* Zr3Si [Pm-3m, #221]: revPBE volume 20.3 Å³ per atom